pristine (111) facet of Au, ordered monolayer of the phosphonic acid C4H11O3P (R-PO(OH)2 → RPO3H* + ½ H2, R = butyl), 3.92 molecules per nm², 2 per cell by rev-vdW-DF2 (remark: this kind of calculation missed its lab check; without the herringbone reconstruction) -> monolayer thickness (top atom of the uncoated surface to top atom of the molecules, excluding H) 6.6 Å
pristine (0001) facet of Co, ordered monolayer of the carboxylic acid C7H6O2 (R-COOH → RCOO* + ½ H2, R = phenyl), 3.17 molecules per nm², 1 per cell by rev-vdW-DF2 (remark: this kind of calculation missed its lab check) -> monolayer thickness (top atom of the uncoated surface to top atom of the molecules, excluding H) 6.9 Å
bare rutile SnO2(110), ordered monolayer of the thiol C4H10S (R-SH → RS* + H*, R = butyl, H* on a surface anion), 3.11 molecules per nm², 2 per cell by rev-vdW-DF2 (remark: this kind of calculation missed its lab check; sensitive to the slab's thickness) -> monolayer thickness (top atom of the uncoated surface to top atom of the molecules, excluding H) 4.2 Å
pristine (110) facet of Mo, ordered monolayer of the phosphonic acid C12H27O3P (R-PO(OH)2 → RPO3H* + ½ H2, R = dodecyl), 4.09 molecules per nm², 2 per cell by rev-vdW-DF2 (remark: this kind of calculation missed its lab check) -> monolayer thickness (top atom of the uncoated surface to top atom of the molecules, excluding H) 14.4 Å
pristine (111) facet of Cu, ordered monolayer of the carboxylic acid C12H22O2 (R-COOH → RCOO* + ½ H2, R = undec-10-enyl), 4.55 molecules per nm², 1 per cell by rev-vdW-DF2 (remark: this kind of calculation missed its lab check) -> monolayer thickness (top atom of the uncoated surface to top atom of the molecules, excluding H) 14.1 Å
H-capped Si(111) (every first-layer Si bearing a single H), ordered monolayer of the alkene C8H8 (Si-H* + R-CH=CH2 → Si-CH2CH2R*, R = phenyl), 3.13 molecules per nm², 2 per cell by rev-vdW-DF2 (remark: this kind of calculation missed its lab check) -> monolayer thickness (top atom of the uncoated surface to top atom of the molecules, excluding H) 6.9 Å
clean (1̄11) surface of monoclinic ZrO₂, ordered monolayer of the thiol C18H38S (R-SH → RS* + H*, R = octadecyl, H* on a surface anion), 4.51 molecules per nm², 2 per cell by rev-vdW-DF2 (remark: this kind of calculation missed its lab check; protons moved, so the layer isn't quite the equation's product) -> monolayer thickness (top atom of the uncoated surface to top atom of the molecules, excluding H) 18.9 Å
unmodified AlN (101̄0) surface, ordered monolayer of the thiol C8H18S (R-SH → RS* + H*, R = octyl, H* on a surface anion), 3.24 molecules per nm², 1 per cell by rev-vdW-DF2 (remark: this kind of calculation missed its lab check) -> monolayer thickness (top atom of the uncoated surface to top atom of the molecules, excluding H) 8.3 Å
pristine (0001) facet of Ru, ordered monolayer of the sulfonic acid C8H18O3S (R-SO3H → RSO3* + ½ H2, R = octyl), 4.54 molecules per nm², 2 per cell by rev-vdW-DF2 (remark: this kind of calculation missed its lab check) -> monolayer thickness (top atom of the uncoated surface to top atom of the molecules, excluding H) 11.2 Å
unmodified TiN (100) surface, ordered monolayer of the thiol C11H24OS (R-SH → RS* + ½ H2, R = 11-hydroxyundecyl), 3.74 molecules per nm², 1 per cell by rev-vdW-DF2 (remark: this kind of calculation missed its lab check) -> monolayer thickness (top atom of the uncoated surface to top atom of the molecules, excluding H) 11.1 Å
unmodified Cu₂O (111) surface, ordered monolayer of the carboxylic acid C3H6O2 (R-COOH → RCOO* + H*, R = ethyl, H* on a surface anion), 3.23 molecules per nm², 1 per cell by rev-vdW-DF2 (remark: this kind of calculation missed its lab check; a non-stoichiometric surface may be more stable; protons moved, so the layer isn't quite the equation's product; includes a rearrangement of the surface) -> monolayer thickness (top atom of the uncoated surface to top atom of the molecules, excluding H) 3.6 Å
clean anatase TiO₂(101) surface, ordered monolayer of the thiol C4H10S (R-SH → RS* + H*, R = butyl, H* on a surface anion), 5.17 molecules per nm², 2 per cell by rev-vdW-DF2 (remark: this kind of calculation missed its lab check; protons moved, so the layer isn't quite the equation's product) -> monolayer thickness (top atom of the uncoated surface to top atom of the molecules, excluding H) 6.4 Å
clean (001) surface of monoclinic WO₃, ordered monolayer of the amine C4H11N (R-NH2 → RNH2*, R = butyl), 1.84 molecules per nm², 1 per cell by rev-vdW-DF2 (remark: this kind of calculation missed its lab check) -> monolayer thickness (top atom of the uncoated surface to top atom of the molecules, excluding H) 2.3 Å
α-cristobalite SiO2(101) with 4.9 single silanols per nm², ordered monolayer of the silanetriol C12H12O3Si (O-H* + R-Si(OH)3 → O-Si(OH)2R* + H2O, R = biphenyl-4-yl), 2.45 molecules per nm², 1 per cell by rev-vdW-DF2 (remark: this kind of calculation missed its lab check; the silanes aren't cross-linked) -> monolayer thickness (top atom of the uncoated surface to top atom of the molecules, excluding H) 6.6 Å
clean (001) surface of monoclinic HfO₂, ordered monolayer of the thiol C11H24S (R-SH → RS* + H*, R = undecyl, H* on a surface anion), 2.53 molecules per nm², 2 per cell by rev-vdW-DF2 (remark: this kind of calculation missed its lab check; includes a rearrangement of the surface) -> monolayer thickness (top atom of the uncoated surface to top atom of the molecules, excluding H) 7.7 Å
H–Ge(100)-2×1 (two H per dimer, one on each Ge), ordered monolayer of the alkene C14H28 (Ge-H* + R-CH=CH2 → Ge-CH2CH2R*, R = dodecyl), 3.13 molecules per nm², 1 per cell by rev-vdW-DF2 (remark: this kind of calculation missed its lab check) -> monolayer thickness (top atom of the uncoated surface to top atom of the molecules, excluding H) 10.4 Å
bare W(110), ordered monolayer of the alcohol C18H38O (R-OH → RO* + ½ H2, R = octadecyl), 4.72 molecules per nm², 1 per cell by rev-vdW-DF2 (remark: this kind of calculation missed its lab check) -> monolayer thickness (top atom of the uncoated surface to top atom of the molecules, excluding H) 20.6 Å
β-Si3N4(0001) with 6.0 OH and 6.0 NH per nm², ordered monolayer of the aminosilane C8H21NSi (O-H* + R-SiMe2(NMe2) → O-SiMe2R* + HNMe2, R = butyl), 2 molecules per nm², 1 per cell by rev-vdW-DF2 (remark: this kind of calculation missed its lab check) -> monolayer thickness (top atom of the uncoated surface to top atom of the molecules, excluding H) 5.1 Å
pristine (0001) face of the α polymorph of Al₂O₃, ordered monolayer of the phosphonic acid C10H6F17O3P (R-PO(OH)2 → RPO3H* + H*, R = 1H,1H,2H,2H-perfluorodecyl, H* on a surface anion), 3.41 molecules per nm², 2 per cell by rev-vdW-DF2 (remark: this kind of calculation missed its lab check; protons moved, so the layer isn't quite the equation's product; includes a rearrangement of the surface) -> monolayer thickness (top atom of the uncoated surface to top atom of the molecules, excluding H) 15.0 Å
pristine (111) facet of Rh, ordered monolayer of the thiol C12H26S (R-SH → RS* + ½ H2, R = dodecyl), 4.02 molecules per nm², 1 per cell by rev-vdW-DF2 (remark: this kind of calculation missed its lab check) -> monolayer thickness (top atom of the uncoated surface to top atom of the molecules, excluding H) 12.5 Å
bare wurtzite ZnO(10-10), ordered monolayer of the thiol C8H18S (R-SH → RS* + H*, R = octyl, H* on a surface anion), 3.98 molecules per nm², 2 per cell by rev-vdW-DF2 (remark: this kind of calculation missed its lab check) -> monolayer thickness (top atom of the uncoated surface to top atom of the molecules, excluding H) 9.2 Å